Calculated properties

gaseous Si(CH3)3(OH), 10 Pa in 100 Pa of N2 | unimolecular rate theory on ωB97M(2)//PBE0-D3(BJ) (remark: the same calculation in ωB97M-V missed its lab check on main-group rates; faster routes may be missing) | log10(total rate constant/s⁻¹) for single-step unimolecular thermal decomposition at 100 °C: -24.0 | log10(total rate constant/s⁻¹) for single-step unimolecular thermal decomposition at 200 °C: -16.2 | log10(total rate constant/s⁻¹) for single-step unimolecular thermal decomposition at 300 °C: -11.1 | log10(total rate constant/s⁻¹) for single-step unimolecular thermal decomposition at 400 °C: -7.5 | onset temperature of one-step unimolecular decomposition, criterion k_tot = 0.01 s⁻¹: 650 °C
gaseous Zn(C2H5)(hfac), 10 Pa in 100 Pa of N2, hfac: hexafluoroacetylacetonate | unimolecular rate theory on ωB97M-V//PBE0-D3(BJ) (remark: this method missed its lab check on main-group rates) | log10(total rate constant/s⁻¹) for single-step unimolecular thermal decomposition at 100 °C: -15.5 | log10(total rate constant/s⁻¹) for single-step unimolecular thermal decomposition at 200 °C: -9.6 | log10(total rate constant/s⁻¹) for single-step unimolecular thermal decomposition at 300 °C: -5.6 | log10(total rate constant/s⁻¹) for single-step unimolecular thermal decomposition at 400 °C: -2.5 | onset temperature of one-step unimolecular decomposition, criterion k_tot = 0.01 s⁻¹: 415 °C
gaseous Al(C2H5)3, 10 Pa in 100 Pa of N2 | unimolecular rate theory on r²SCAN-D4//PBE0-D3(BJ) (remark: the same calculation in ωB97M-V missed its lab check on main-group rates) | log10(total rate constant/s⁻¹) for single-step unimolecular thermal decomposition at 100 °C: -2.9 | log10(total rate constant/s⁻¹) for single-step unimolecular thermal decomposition at 200 °C: 0.5 | log10(total rate constant/s⁻¹) for single-step unimolecular thermal decomposition at 300 °C: 2.6 | log10(total rate constant/s⁻¹) for single-step unimolecular thermal decomposition at 400 °C: 4.2 | onset temperature of one-step unimolecular decomposition, criterion k_tot = 0.01 s⁻¹: 120 °C
gaseous CH2CHOH, 10 Pa in 100 Pa of N2 | unimolecular rate theory on ωB97M(2)//PBE0-D3(BJ) (remark: the same calculation in ωB97M-V missed its lab check on main-group rates; faster routes may be missing) | log10(total rate constant/s⁻¹) for single-step unimolecular thermal decomposition at 100 °C: -32.6 | log10(total rate constant/s⁻¹) for single-step unimolecular thermal decomposition at 200 °C: -22.6 | log10(total rate constant/s⁻¹) for single-step unimolecular thermal decomposition at 300 °C: -16.0 | log10(total rate constant/s⁻¹) for single-step unimolecular thermal decomposition at 400 °C: -11.5 | onset temperature of one-step unimolecular decomposition, criterion k_tot = 0.01 s⁻¹: 795 °C
gaseous SiBr2(CH3)2, 10 Pa in 100 Pa of N2 | unimolecular rate theory on CCSD(T)//PBE0-D3(BJ) (remark: the same calculation in ωB97M-V missed its lab check on main-group rates; faster routes may be missing) | log10(total rate constant/s⁻¹) for single-step unimolecular thermal decomposition at 100 °C: -30.3 | log10(total rate constant/s⁻¹) for single-step unimolecular thermal decomposition at 200 °C: -21.0 | log10(total rate constant/s⁻¹) for single-step unimolecular thermal decomposition at 300 °C: -14.8 | log10(total rate constant/s⁻¹) for single-step unimolecular thermal decomposition at 400 °C: -10.4 | onset temperature of one-step unimolecular decomposition, criterion k_tot = 0.01 s⁻¹: 685 °C
gaseous HiPr-amd, 10 Pa in 100 Pa of N2, HiPr-amd: N,N'-diisopropylacetamidine | unimolecular rate theory on ωB97M(2)//PBE0-D3(BJ) (remark: the same calculation in ωB97M-V missed its lab check on main-group rates; faster routes may be missing) | log10(total rate constant/s⁻¹) for single-step unimolecular thermal decomposition at 100 °C: -19.7 | log10(total rate constant/s⁻¹) for single-step unimolecular thermal decomposition at 200 °C: -12.8 | log10(total rate constant/s⁻¹) for single-step unimolecular thermal decomposition at 300 °C: -8.3 | log10(total rate constant/s⁻¹) for single-step unimolecular thermal decomposition at 400 °C: -4.7 | onset temperature of one-step unimolecular decomposition, criterion k_tot = 0.01 s⁻¹: 485 °C
gaseous BH2Br, 10 Pa in 100 Pa of N2 | unimolecular rate theory on ωB97M(2)//PBE0-D3(BJ) (remark: the same calculation in ωB97M-V missed its lab check on main-group rates) | log10(total rate constant/s⁻¹) for single-step unimolecular thermal decomposition at 100 °C: -42.5 | log10(total rate constant/s⁻¹) for single-step unimolecular thermal decomposition at 200 °C: -31.1 | log10(total rate constant/s⁻¹) for single-step unimolecular thermal decomposition at 300 °C: -23.7 | log10(total rate constant/s⁻¹) for single-step unimolecular thermal decomposition at 400 °C: -18.5